## reaction Ti(N(CH3)2)2N* → Ti(N(CH3)2)N* + N(CH3)2* on N/Ti-terminated TiN(100)
RPBE//rev-vdW-DF2 results
remark: this method puts whole depositions too far uphill
reaction energy relative to isolated adsorbed species, without coadsorbate interactions: 1.34 eV